Calculated properties

DFT-r2SCAN predicts that RhPtIn₂ intermetallic (P4/mmm) has an E_f of -0.5 eV atom⁻¹.